Computed values

tetragonal WBaO4, temperature: 600 by Boltzmann equation in PBEsol -> average lattice thermal conductivity at 600 K (PBEsol) 1.22 W m⁻¹ K⁻¹